Calculated properties

Within r2SCAN on r2SCAN+rVV10 geometries, an F atom (bonded to Mo; F-Mo 1.83 Å; one of 2 alike) of intact adsorbed MoF6 on hydroxyl-covered monoclinic HfO₂(1̄11) with OH densities of 2.3 nm⁻² (terminal) and 2.3 nm⁻² (bridging) (at a coverage of 0.76/nm²) (remark: partly dissociated, with a bond stretched by over 18%) is found to have a Bader charge of F (ground state) of -0.52 e, a Bader charge of F (with the core hole, counting its charge) of 0.06 e, an adsorbate's gain of Bader electrons with the core hole (which overstates the charge transfer) of 0.41 and a range of the initial-state F 1s shifts over the like atoms (highest less lowest) of 0.14 eV.
F on O's site next to interstitial F in alpha-quartz SiO2 [P3221] (charge 0, atom: F with 1 Si at 1.59 Å, part of the defect, the higher in binding energy of 2 such) was studied in r2SCAN, where its Bader charge of F (ground state) equals -0.85 e.
An F atom (bonded to 2 Al of the surface) of reacted NF3 (split into NO (with O from the slab, with no bond to the surface) and 3 × F (on Al)) on amorphous Al2O3 with 7.2 F per nm² (coverage 0.90 per nm²) was studied in r2SCAN on r2SCAN+rVV10 geometries (remark: one small patch, and a learned potential made the glass; the surface is metastable, as it has a lower form; other products may be lower), where its Bader charge of F (ground state) equals -0.90 e, its Bader charge of F (with the core hole, counting its charge) equals -0.08 e and its adsorbate's gain of Bader electrons with the core hole (which overstates the charge transfer) equals 0.18.